DFT results

1. Nb(110) with 0.8 Br per nm² on its terrace, etch step *NbBr2 + *Br → NbBr3(g) (the Nb is an adatom, and takes Br from the terrace), 1.23 nm² cell: r2SCAN+rVV10 (remark: the open-shell product is less sure) ΔZPE of reaction with the products at infinite separation -0.04 eV